DFT results

low-density a-InGaZnO₄ model with ρ = 5.53 g·cm⁻³, O atom (neighbours Ga at 1.80 Å (which has 3 O), Zn at 2.20 Å (5 O), In at 2.22 Å (5 O), In at 2.40 Å (6 O); 2.51 Å from the defect) at an O vacancy (charge +2; the missing O was bonded to 2 In, 1 Ga and 1 Zn; nearest metals Ga at 2.2 Å, In at 2.3 Å, In at 2.6 Å, Zn at 3.7 Å and Zn at 3.7 Å); r2SCAN ΔSCF (remark: not checked against measurements; a learned potential made the glass; includes a lasting rearrangement of the glass; without the cell's charged background, about 0.2 eV higher per unit of positive charge); ΔBE(O 1s) relative to the O mean in the defect-free film 0.62 eV
a-InGaZnO (In:Ga:Zn = 2:2:1), O atom (neighbours Ga at 1.82 Å (which has 4 O), Zn at 2.04 Å (5 O), In at 2.20 Å (6 O)), quenched sample no. 1, free of defects; r2SCAN ΔSCF (remark: not checked against measurements; a learned potential made the glass); ΔBE(O 1s) relative to the O mean in the defect-free film 0.24 eV
clean Ge(100)-p(2×2) with buckled dimers, O atom (bonded to C, and to Ge of the surface) of intact adsorbed acetic acid, at a coverage of 0.78/nm²; r2SCAN ΔSCF on r2SCAN+rVV10 geometries (remark: not checked against measurements; less sure, as electrons probably drifted into a level that the hole pulls down); O 1s CLS vs. C-bonded O in gas-phase AcOH -0.07 eV; final-state component ΔE_final of the O 1s shift from O bonded to C in AcOH gas -2.54 eV
β-Ga₂O₃, carbon in an interstitial position, charge +4, atom: O with 1 C at 1.29 Å and 1 Ga at 2.14 Å, 1.3 Å from the defect; PBEsol ΔSCF on r2SCAN geometries (remark: such values missed their lab check); O 1s XPS chemical shift vs. the equivalent site in the defect-free crystal 3.95 eV; O 1s core-level binding energy shift relative to the average over O sites in the perfect crystal 3.73 eV
bixbyite In₂O₃, native oxygen interstitial, charge +2, atom: O with 2 O at 1.44 to 1.46 Å and 1 In at 2.40 Å, part of the defect; HSE06 ΔSCF on r2SCAN geometries (remark: such values missed their lab check); O 1s BE shift vs. pristine crystal 6.18 eV
β-Si3N4(0001) with 6.0 F and 6.0 NH per nm², O atom (in C4H12HfO4; bonded to C and Hf, and to Si of the surface) of reacted Hf(OMe)4 (turned into C4H12FHfO4 (with F from the slab, on Si)), at a coverage of 0.67/nm²; r2SCAN ΔSCF on r2SCAN+rVV10 geometries (remark: not checked against measurements; other products may be lower); O 1s binding energy shift relative to O bonded to C and Hf in gas-phase Hf(OMe)4 1.37 eV; initial-state part of the O 1s shift (relative to O bonded to C and Hf in gaseous Hf(OMe)4) 2.25 eV; final-state (screening) part of the O 1s shift (relative to O bonded to C and Hf in gaseous Hf(OMe)4) -0.88 eV
bare Ru(0001), O atom (in CO; bonded to C) of reacted tricarbonyl(1,3-cyclohexadiene)ruthenium (split into C8H8O2Ru (on Ru) and CO (on Ru)), coverage 0.99 per nm²; RPBE ΔSCF on r2SCAN+rVV10 geometries (remark: not checked against measurements; other products may be lower); core-level O 1s binding-energy shift (relative to O bonded to C in gaseous Ru(chd)(CO)3, after adding the adsorbate-free surface's work function) -3.80 eV
HfZrO₄ (space group No. 7), hydrogen in an interstitial position paired with hydrogen in an interstitial position, polar orthorhombic phase, Hf and Zr in alternate (001) planes, charge -2, atom: O with 2 Hf at 2.05 to 2.44 Å, 2 Zr at 2.09 to 2.33 Å and 2 O at 2.45 to 2.50 Å, 2.2 Å from the defect; PBEsol ΔSCF on r2SCAN geometries (remark: such values missed their lab check); O 1s XPS chemical shift vs. the equivalent site in the defect-free crystal -0.41 eV; O 1s core-level binding energy shift relative to the average over O sites in the perfect crystal -0.63 eV
(2×1)-reconstructed Si₀.₅Ge₀.₅(100) with each dimer atom capped by a single H, O atom (in C2H2F3O2; bonded to C, and to Si of the surface) of reacted CF3COOH (turned into C2H2F3O2 (with H from the slab, on Si)), at a coverage of 0.82/nm²; PBEsol ΔSCF on r2SCAN+rVV10 geometries (remark: not checked against measurements; one random arrangement of the alloy; other products may be lower); O 1s CLS vs. C-bonded O in gas-phase CF₃COOH -2.61 eV
Al₀.₂₅Ga₀.₇₅N(0001)–Al₂O₃ interface structure, O atom (bonded to 3 Al at 1.72 to 1.93 Å; 3.0 Å from the defect's centre; 5.4 Å into the amorphous Al2O3 from the interface at the Ga face (0001) of Al0.25Ga0.75N) at an O vacancy (charge +2; 4.8 Å into the amorphous Al2O3 from the interface at the Ga face (0001) of Al0.25Ga0.75N) in a stack; HSE06 ΔSCF (remark: atoms' shifts narrowly missed their lab check; one small model of the interface; the glass has partly ordered; includes a wider rearrangement of the stack); change in the same atom's O 1s binding energy on introducing the defect 1.36 eV
amorphous Al₂O₃ on an amorphous InGaZnO₄ substrate, O atom (bonded to 1 H at 0.99 Å, 2 Zn at 2.03 to 2.06 Å and 1 In at 2.23 Å; bonded to the added H; 3.0 Å into the amorphous InGaZnO4 from the interface) at interstitial H (charge +1; 2.2 Å into the amorphous InGaZnO4 from the interface) in a stack; HSE06 ΔSCF (remark: atoms' shifts narrowly missed their lab check; one small model of the interface; includes a wider rearrangement of the stack); change in the same atom's O 1s binding energy on introducing the defect 1.50 eV
clean α-Al₂O₃(0001) surface, O atom (in C5H7O2; bonded to C, and to Al of the surface; accepting an H bond from O; one of 2 alike) of reacted acetylacetone (enol) (split into C5H7O2 (on Al) and H (on O)), at a coverage of 0.73/nm²; HSE06 ΔSCF on r2SCAN+rVV10 geometries (remark: not checked against measurements; other products may be lower); O 1s BE shift (ref. C-bonded O in Hacac gas) 0.19 eV
1L MoS₂ covered by amorphous HfO₂, O atom (bonded to 4 Hf at 2.09 to 2.43 Å; 2.6 Å from the defect's centre; 3.0 Å into the amorphous HfO2 from the interface) at an O dangling bond (backed by two Hf) (charge -1; 1.2 Å into the amorphous HfO2 from the interface) in a stack; HSE06 ΔSCF on HSE06+D3(BJ) geometries (remark: atoms' shifts narrowly missed their lab check; one small model of the interface); change in the same atom's O 1s binding energy on introducing the defect -0.45 eV
a-InGaZnO (In:Ga:Zn = 2:1:2), O atom (of a hydroxyl; neighbours Ga at 1.93 Å (which has 5 O), Zn at 2.12 Å (5 O), In at 2.27 Å (5 O); H at 1.017 Å; 1.02 Å from the defect) at an O vacancy holding two H (charge +2; as one H on metal and a hydroxyl; the missing O was bonded to 2 In, 1 Ga and 1 Zn; nearest metals Zn at 1.9 Å, In at 2.2 Å, Ga at 2.4 Å, In at 2.6 Å and Zn at 3.2 Å); r2SCAN ΔSCF (remark: a learned potential made the glass; without the cell's charged background, about 0.2 eV higher per unit of positive charge); ΔBE(O 1s) relative to the O mean in the defect-free film 1.74 eV
surface-fluorinated (1̄11)-oriented monoclinic HfO₂ (fluorine areal density 18.3 nm⁻²), O atom (bonded to C, and to Hf of the surface) of intact adsorbed acetylacetone (enol), at a coverage of 0.76/nm²; HSE06 ΔSCF on r2SCAN+rVV10 geometries (remark: not checked against measurements; the surface is metastable, as it has a lower form; a bond of the surface opens); O 1s BE shift (ref. C-bonded O in Hacac gas) 2.51 eV
monoclinic ZrO₂(001) film on an amorphous SiO₂ substrate, O atom (bonded to 3 Zr at 2.04 to 2.15 Å; 1.8 Å into the monoclinic ZrO2 from the interface) in a stack; r2SCAN ΔSCF on HSE06 geometries (remark: atoms' shifts narrowly missed their lab check; one small model of the interface); O 1s binding energy shift with respect to the average peak position within the monoclinic ZrO₂ -0.09 eV